{"compound": "LaTiO2S", "space_group": "P4/mmm", "method": "r2SCAN+rVV10", "near-Fermi-level density of states (DOS, window half-width ≈ 0.2 eV) [states/eV per atom]": 0.371}
{"compound": "EuSrTi2O6", "space_group": "I-42m", "system": "+2% equibiaxial strain in (100), other strain components zero", "method": "MACE-MPA-0 (machine-learned potential)", "strain energy [meV/atom]": 12.21, "average in-plane stress (σ_xx + σ_yy)/2 (tensile > 0) [GPa]": 7.649}